1. polar orthorhombic (Pca21) Hf₀.₅Zr₀.₅O₂ with Y on 6.25% of the cation sites and compensating vacancies on 1.56% of the O sites, one Hf₁₅Zr₁₅Y₂O₆₃ quasi-random supercell as a single-domain (111) film, equibiaxial strain of +2%, Voigt axes set with 1 on the long axis and 3 on the polarization vector counted from the fluorite structure: r²SCAN (remark: not checked against measurements) C44 76 GPa, C55 49 GPa, C66 93 GPa